Computed values

Measurements on Dy2O3 (Ia-3) find a density of 8300 kg/m³.
Task: estimate the DFT-r2SCAN result for Dy2O3 (No. 164).
Answer: density 9.19 g/cm³ and energy above competing phases 46 meV/atom